## dissociative attachment process e + RuH2F2 → F + RuH2F⁻ in the gas phase
CCSD(T)//ωB97X-D3(BJ) results
remark: not checked against measurements
thermochemical threshold at 0 K: 2.72 eV